AM05+SOC run on GePb2Si2C4Sn [P1] (remark: doubtful: it includes the strain energy of another functional's geometry) finished: enthalpy of mixing ΔH_mix from the I-4 end members GeSi4C4Sn and GePb4C4Sn = 25.61 meV atom⁻¹